First-principles data

| Formula | Space group | Case | Method | Result |
|---|---|---|---|---|
| trigonal Zn$_2$MgSe$_2$Te | No. 156 | - | TASK | hole mass (harmonic mean over directions) 0.443 m_e |
| tetragonal In$_5$Ni | No. 140 | +0.75% (001) biaxial strain | PET-OMat-S (machine-learned potential) | volume 23.2 Å³/atom |